Task: estimate the harmonic transition-state theory on rev-vdW-DF2 result for CH₃CHOH* → CH₃CHO* + H* on Mo(110) (remark: this method missed its lab check on barriers).
Answer: log10 of the forward rate constant in s⁻¹ (200 °C) 9.0, log10 of the forward rate constant in s⁻¹ (300 °C) 9.6, log10 of the forward rate constant in s⁻¹ (400 °C) 10.1 and log10 of the backward rate constant in s⁻¹ (300 °C, per site at unit coverages) -2.5